First-principles data

Compound & Space group & System & Theory & Energy of formation [eV] \\
\hline
tetragonal WPdNi6 & #123 & V(Ni)[0] (next to 8 Ni and 4 Pd), 32-atom cell, from the pure elements & DFT-PBEsol & 1.66 \\